Calculated properties

Compound  Space group  System  Theory  Remark  Result
In2PSb  P3m1  -  rev-vdW-DF2  -  near-Fermi-level density of states (DOS, window half-width ≈ 0.4 eV) 0.080 states/eV per atom
V$_2$WFe  Fm$\bar{3}$m, no. 225  (1 1 0) surface, slab thickness = 10.4 Å  DFT (LDA)  doubtful: it includes the strain energy of another functional's geometry  surface energy per unit area 3.50 J/m²